First-principles data

At the DD-RSH-CAM level, substitutional lithium on the calcium site in calcium metavanadate (space group C2/m) (remark: further charges may be stable) shows a transition level above valence band (0/-1) of 2.25 eV and a transition level below conduction band (0/-1) of 4.16 eV.
According to r²SCAN+rVV10 with HSE06 band edges, a lithium interstitial defect in AlICl6 (space group P21) (in equilibrium with the phases into which the crystal would decompose) (remark: further charges may be stable) has a formation energy with Fermi level in mid gap of 1.30 eV.
According to DFT-r2SCAN, the (10-10) face of holmium oxysulfide (space group P-3m1) (terminated by a half layer of S over HoO, from the bulk band edges) (remark: 4f levels left out) has an ionization energy of 6.3 eV.
According to DFT-r2SCAN, Ba at infinite dilution in aluminium (remark: it replaces Al) has a heat of solution from its element of 2.84 eV, a heat of solution at saturation of 4.24 eV, a change of volume of 32.2 Å³ per solute atom and a strongest binding with a neighbouring vacancy of 1.17 eV.